First-principles data

Formula  Space group  Case  Method  Remark  Result
amorphous In-Ga-O with In:Ga = 1:2  -  In atom (bonded to 6 O; 3.89 Å from the defect) at interstitial H (charge +1; as a hydroxyl; nearest metals Ga at 2.3 Å, In at 2.5 Å, In at 2.5 Å, Ga at 2.7 Å and Ga at 2.9 Å)  HSE06 on r2SCAN geometries  such values missed their lab check, which had only other elements; a learned potential made the glass  C_Q(¹¹⁵In) 128 MHz
the reaction Mo(PF2)2(PF3)* → Mo(PF2)(PF3)* + PF2* on Mo(110)  -  -  r2SCAN+rVV10//rev-vdW-DF2  this method puts whole depositions too far uphill; a ligand is bound by another atom than usual  ΔE_rxn (species adsorbed separately) -0.15 eV
formation of the CrO(OH)⁺/O⁻ ion pair in electron collisions with free CrO2(OH) molecules  -  -  B2GP-PLYP-D3(BJ)//ωB97X-D3(BJ)  not checked against measurements; the double hybrid and the other functionals disagree; spin-contaminated  thermodynamic threshold energy at 0 K 10.94 eV
rutile TiO2 with 1 La for Ti and 1 interstitial H in 16 formula units  -  lowest arrangement found, stress-free, space group P1, the ideal rutile cell's axes a ≤ b, single domain at 0 K and fixed strain  r2SCAN+rVV10 with PBEsol's Born charges and ε∞  this method missed its lab check; the rutile cell is partly reconstructed; the rutile cell can't hold a distortion that may lower it; seems to include a switch that may be irreversible; the cell is polar, so this may be a frozen ferroelectric's response; undoped rutile TiO2 comes out much too soft  relative permittivity ε_r in the c direction from the D–E chord between ±1 MV/cm 284; change in c-axis polarization on applying 1 MV/cm along c with the stiffer polarity 15.87 μC/cm²; stored energy per unit volume at 1 MV/cm applied along c in the stiffer sense 7.21 J/cm³; ΔP_c at 1 MV/cm (E ∥ c, softer sense) 34.32 μC/cm²; c-axis energy storage density (ESD) at 1 MV/cm for the softer polarity 14.04 J/cm³
low-density amorphous InGaZnO4 (mass density 4.75 g/cm³) containing an O_i defect  -  at a site where it rests at charge 0 as a peroxide ion, with O bonded to Ga at 1.90 Å, Ga at 1.95 Å, and O bonded to Zn at 2.07 Å, In at 2.33 Å  HISS  a learned potential made the glass; not checked against measurements, and a related check on crystals missed; one site in one model  (0/2-) level's depth below the conduction band minimum 1.44 eV; (0/2-) level relative to the valence band maximum 2.17 eV
clean Si(001)-2×1, with one Ge atom just under the site  -  reaction SiH3CH3(g) → SiH2CH3* + H* (dissociative adsorption) at the two atoms of one dimer (bare Si and bare Si), 2.36 nm² cell  transition-state theory on rev-vdW-DF2//r2SCAN+rVV10  r2SCAN+rVV10 missed its lab check on barriers  log10 k (s⁻¹) for barrier crossing from the adsorbed state, 800 °C 10.6; log10 k (s⁻¹) for barrier crossing from the adsorbed state, 1000 °C 10.9
isolated Pd⁰–Sn⁰ atom pair  -  lowest electronic state found  scalar-relativistic r2SCAN  -  HOMO energy at 1.4 Å -4.22 eV; HOMO energy at 1.5 Å -4.02 eV; HOMO energy at 1.6 Å -4.16 eV; HOMO energy at 1.8 Å -4.35 eV; HOMO energy at 2 Å -4.41 eV; HOMO energy at 2.2 Å -4.40 eV
Ag (silver)  Fm-3m, #225  freestanding NW (wire axis ∥ [100], D = 1.55 nm), 45 atoms per repeat  r2SCAN meta-GGA  -  proportion of bulk bonds up to 3.48 Å long missing from the unrelaxed as-cut structure 19 %; proportion of under-coordinated atoms in the unrelaxed, as-cut geometry 53 %
slab model of the orthorhombic Pca21 ZrO2 (001) surface (free-standing, 6 cation layers)  -  polar axis c, with 2 NH3 taken up on each face per 27 Å² cell, faces named by its polarization as cut  r2SCAN+rVV10  not checked against measurements; the film left that phase as it relaxed, and what it became depends on the search  layer-averaged bond length for cation layer 1 (layer 1 at the positive polar face) 2.149 angstrom; layer-averaged bond length for cation layer 2 (layer 1 at the positive polar face) 2.126 angstrom; layer-averaged bond length for cation layer 3 (layer 1 at the positive polar face) 2.129 angstrom; layer-averaged bond length for cation layer 4 (layer 1 at the positive polar face) 2.127 angstrom; layer-averaged bond length for cation layer 5 (layer 1 at the positive polar face) 2.128 angstrom; layer-averaged bond length for cation layer 6 (layer 1 at the positive polar face) 2.147 angstrom
initially adsorbate-free monoclinic HfO2(-111) after uptake of 5.3 HF per nm²  -  removal of one surface atom as H2O(g), 1.31 nm² cell  HSE06//r2SCAN+rVV10  not checked against measurements; a rebuilt layer, which a real surface needn't reach; an upper bound  E_removal (easiest site found, any ligands from the surface) 1.10 eV
alpha-quartz GeO2  P3121  As on O's site  r2SCAN meta-GGA  -  nearest-neighbour As–O distance, charge state +5 1.90 angstrom; As displacement from the ideal lattice site, charge state +5 1.79 angstrom; nearest-neighbour As–O distance, charge state +3 1.72 angstrom; As displacement from the ideal lattice site, charge state +3 1.88 angstrom; nearest-neighbour As–O distance, charge state +1 1.82 angstrom; As displacement from the ideal lattice site, charge state +1 1.10 angstrom
amorphous Ga-Zn-O with Ga:Zn = 5:1  -  O atom (bonded to 3 Ga; 3.24 Å from the defect) at an O vacancy holding one H (charge -1; as H on metal; the missing O was bonded to 3 Ga; nearest metals Ga at 1.5 Å, Ga at 1.7 Å, Ga at 2.1 Å, Ga at 3.2 Å and Ga at 3.4 Å)  LAK on r2SCAN geometries  such values missed their lab check; a learned potential made the glass; metals trap two of the electrons, and in HSE06 such forms are almost never as stable as charge +1  NQCC C_Q for ¹⁷O 3.99 MHz
zinc-blende AlAs  F-43m  Hf on Al's site  r2SCAN with HSE06 band edges + a polaron self-interaction correction  such peaks were too low in GaN; this method missed its lab check on levels  free-to-bound emission peak (radiative hole capture, initial q = 0) 1.51 eV
bare Cu(111) surface  -  tricarbonyl(2,3-dimethylbutadiene)ruthenium adsorbed on a full inhibitor layer of 3-hexyne (bound by hexyne → C6H9* + ½ H2; 2.7 per nm²), less one molecule per cell,, 1.48 nm² cell  transition-state theory on rev-vdW-DF2//r2SCAN+rVV10  not checked against measurements; with estimated vibrations  Arrhenius desorption activation energy of the intact molecule at 250 °C 0.62 eV; log10 of the molecular desorption rate constant in s⁻¹ at 150 °C 11.1; log10 of the molecular desorption rate constant in s⁻¹ at 250 °C 12.5
Nb2LaRb2O7  Cmcm, #63  r2SCAN structure, axes c < b < a  LAK  -  (ρ₀λ)_a, constant mean free path 293000 ×10⁻¹⁶ Ω m²; product of bulk resistivity and electron mean free path for current along b, with constant mean free path 33.7 ×10⁻¹⁶ Ω m²; ρλ along the c axis at constant λ 32.1 ×10⁻¹⁶ Ω m²; ρλ product (constant mean free path, from the direction-averaged conductivity) 49.3 ×10⁻¹⁶ Ω m²
phosphosilicate glass with one P to eight Si (modelled as Si32P4O74)  -  one HF molecule, at one cell's bottleneck, centred 2.12 Å from the nearest atom of the undisturbed glass, closest contact H to O 1.96 Å  r2SCAN on r2SCAN+rVV10 geometries  not checked against measurements; the glass is a bond-switching model; a lower path may be missing  permeation energy barrier ΔE_perm (top of the easiest pathway through the glass, with the free gas as zero) 0.07 eV; E_TS − E_min for diffusion (TS: highest point of the easiest path through the glass, min: lowest-energy site) 0.71 eV
the aqueous equilibrium [Ge(C3H3O4)(OH)3(H2O)] + C3H4O4 ⇌ [Ge(C3H2O4)2(H2O)2] + 2 H2O  -  ligand, in any protonation state: malonate  ωB97M-V/SMD//B3LYP-D4 with 12 explicit outer waters  not checked against measurements, and ωB97M-V/SMD's mean absolute error on binding constants is 1.8 log units  decadic logarithm of K_eq at 25 °C 5.4; standard Gibbs free energy of reaction at 25 °C -30.6 kJ mol⁻¹
the gas-phase reaction GaMe3(OH2) → GaMe3 + H2O  -  -  a collision-limit estimate on PBE0-D3(BJ)  not checked against measurements; at the collision or kT/h limit  log10 of the upper limit to the high-pressure-limit rate constant (s⁻¹) at 300 °C 13.1; log10 of the upper limit to the high-pressure-limit rate constant (s⁻¹) at 400 °C 13.1
the reaction CH2* → CH* + H* on Si-terminated tetragonal MoSi2(112)  -  -  rev-vdW-DF2  -  C-H bond length in the transition state (breaking bond) 1.66 angstrom; ν_imag of the transition state (magnitude, slab frozen) 897 cm⁻¹; Q_ads^TS (Bader, net) -1.65 e; ΔE_ZPE‡ for the forward reaction -0.15 eV
hydroxylated α-Al2O3(0001) surface with 15.3 bridging OH groups per nm²  -  band of the bend of OH bonded to two Al (one mode per cell) at the reacting site after the step O-HfCl3* + H2O → O-HfCl2(OH)* + HCl (earlier: HfCl4 binds at O-H and loses Cl as HCl), 1.4 nm² cell  rev-vdW-DF2  such values missed their lab check in r2SCAN+rVV10; the product may have lower forms  harmonic vibrational frequency 955 cm⁻¹
bare W(110) surface  -  reaction Hf(OtBu)4 → C16H35HfO4* + H* (by C-H scission; Hf(OtBu)4 = tetrakis(tert-butoxo)hafnium) at a full inhibitor layer of trimethoxy(propyl)silane (bound by Si(nPr)(OMe)3 → SiC5H13O2* + CH2O* + ½ H2; 2.0 per nm²), less one molecule per cell,, 1.48 nm² cell, gas at 10 Pa  transition-state theory on rev-vdW-DF2//r2SCAN+rVV10  not checked against measurements; the reference layer relaxed to a lower form; with estimated vibrations  E_a(from adsorbed state, 250 °C) in the Arrhenius rate law 0.44 eV; log10 of the surface reaction rate constant relative to the adsorbed state, k in s⁻¹, T = 250 °C 5.5; log k_b (base 10, backward reaction, s⁻¹) at 250 °C 2.3; log10 of the reaction probability at 250 °C -6.0
C (carbon)  Fd-3m, #227  substitutional sulfur atom, charge +1, 1 unpaired electron, no free-carrier scattering, 1e20 defects/cm³  r2SCAN + T-matrix and Boltzmann transport  this method missed its lab check on dopants that give free carriers; leaves out scattering by the defect's spin or reorientation  κ_lat at 300 K with the defects modeled as pure mass disorder 944 W m-1 K-1; phonon thermal conductivity at 300 K with defect-induced force-constant changes but no mass difference 703 W m-1 K-1
an extra Au atom in amorphous Ru50Ta50  -  relaxed from the largest voids, mean over sites  PBEsol on r2SCAN geometries  not checked against measurements; a learned potential made the glass  formation energy in the Au-rich limit (bulk Au reference) 0.44 eV; insertion energy at the transition state of the easiest hop, with respect to bulk Au 1.92 eV
gas-phase DEA reaction MnBr3 + e⁻ → MnBr2 + Br⁻  -  -  r2SCAN-D4//ωB97X-D3(BJ)  not checked against measurements  thermodynamic threshold energy at 0 K -1.59 eV